DFT results

- NbTaLa₂O₈ (space group P2, #3), uniaxial strain ∥ [001]: -1%: PBE0 computed smallest direct gap 6.034 eV
- GeSi₃O₈ (space group C2/m, #12): GW (G0W0 from PBE) computed smallest direct gap 6.938 eV